When a vdW heterojunction of 1L SnSe$_2$ on 1L HfSe$_2$ with antiparallel AbC-AcB stacking order (sites labeled bottom to top, uppercase for anions and lowercase for cations, strained to the same lattice parameter) is calculated with optB86b-vdW (remark: not checked against measurements), the electrostatic potential step (vacuum above minus below) is 33.6 mV, the interlayer shear mode of rigid layers is 14.2 cm-1 and the interlayer breathing mode of rigid layers is 27.4 cm-1. We ran rev-vdW-DF2 on r2SCAN+rVV10 geometries on Co adatom on free-standing graphene with a 21.8° tilt grain boundary of pentagon-heptagon pairs (remark: the same calculation in r2SCAN+rVV10 missed its lab check) and found that its binding energy (at its deepest site, against the free atom, positive if bound) is 1.26 eV, its energy relative to the free atom (at the transition state for passing through) is 2.22 eV, its energy relative to an adatom on the pristine sheet (at its deepest site) is -0.48 eV and its energy relative to an adatom on the pristine sheet (at the transition state for passing through) is 3.00 eV. We ran DFT (LDA) on strontium-doped HfO$_2$, monoclinic P21/c polymorph, 3.12% cation-site substitution, 1.56% of O sites vacant as compensation (+2% biaxial strain relative to the polar phase's (001) plane, lowest-energy orientation for this phase, one Hf$_{31}$SrO$_{63}$ SQS cell) (remark: not checked against measurements) and found that its shortest edge of the pseudocubic cell is 5.082 Å, its middle edge of the pseudocubic cell is 5.088 Å and its longest edge of the pseudocubic cell is 5.297 Å. When the splitting of SiI$_2$CH$_3$* into CH$_3$* and SiI$_2$* on the TaSi$_2$(10-12) surface with silicon as the outermost layer is calculated with r2SCAN+rVV10//rev-vdW-DF2 (remark: the same calculation in rev-vdW-DF2 missed its lab check), the activation barrier from the adsorbed reactant is 1.02 eV. We ran ωB97M-V//PBE0-D3(BJ) on the gas-phase reaction Li(OtBu) → Li(OH) + Me2C=CH2 (remark: not checked against measurements) and found that its activation enthalpy at 298 K (one step) is 243.2 kJ/mol, its Gibbs energy of activation at 298 K and 1 bar (one step) is 240 kJ/mol, its Gibbs energy of activation at 500 K and 1 bar (one step) is 238 kJ/mol and its Gibbs energy of activation at 700 K and 1 bar (one step) is 235 kJ/mol. We ran DFT-r2SCAN on a Ga atom (bonded to 5 O; to 4 O without the defect; 2.53 Å from the defect) (the lower in shift of 2 such) at interstitial H (charge -1; as a hydroxyl; nearest metals Ga at 2.5 Å, Ga at 2.5 Å, Ga at 2.8 Å, Ga at 2.9 Å and In at 3.0 Å) in amorphous InGaZnO$_4$ (remark: not checked against measurements; a learned potential made the glass; metals trap two of the electrons, and in HSE06 such forms are almost never as stable as charge +1; includes a lasting rearrangement of the glass; without the cell's charged background, about 0.2 eV higher per unit of positive charge; with the core hole its sign may differ) and found that its initial-state Ga 1s binding-energy shift (relative to its element's mean in the defect-free film) is 0.00 eV and its initial-state Ga 1s binding-energy shift (relative to the same atom without the defect) is -0.47 eV. We ran DFT-HSE06 on interstitial hydrogen close to the interface between Al$_2$O$_3$ and Al$_{0.25}$Ga$_{0.75}$N(0001) (3.8 Å into amorphous Al$_2$O$_3$ from interface 1, Ga face (0001) of Al$_{0.25}$Ga$_{0.75}$N against Al$_2$O$_3$, bonded to 1 O at charge +1 and to 2 Al at charge -1) (remark: one site in one model; shallow levels aren't counted; its depth differs with its charge) and found that its stable charge with the Fermi level at the VBM of Al0.25Ga0.75N is 1 e and its stable charge with the Fermi level at the CBM of Al0.25Ga0.75N is -1 e. When one CO molecule in amorphous carbon hydrogenated to 36 at.% H (model composition C$_{96}$H$_{54}$) (at the saddle point of the hop through one cell's limiting aperture, centered 1.78 Å from the closest atom of the undeformed glass, nearest contact C–H 1.85 Å) is calculated with r2SCAN+rVV10 (remark: the glass is a bond-switching model; for the intact gas, which may also react with the glass; a lower path may be missing), the harmonic wavenumber of the guest with the glass held still (highest mode) is 2080 cm-1, the harmonic wavenumber of the guest with the glass held still (2nd highest mode) is 380 cm-1, the harmonic wavenumber of the guest with the glass held still (3rd highest mode) is 300 cm-1, the harmonic wavenumber of the guest with the glass held still (4th highest mode) is 260 cm-1 and the harmonic wavenumber of the guest with the glass held still (5th highest mode) is 210 cm-1.